Simulation summary

With HSE06@PBE, we obtain for zinc-blende CGe [F-43m, no. 216] (-2.25% (110) biaxial strain) a calculated band gap of 2.1 eV.

Calculations on CNNbZr [P4/mmm, no. 123] (P = 8 GPa) with WC yield a calculated band gap of 0.0 eV.